KSrPuO4 [Cm] by r²SCAN → energy above hull 40 meV/atom, cohesive energy 5.31 eV/atom, density 6.06 g/cm³, formation energy with spin-orbit coupling -2.895 eV/atom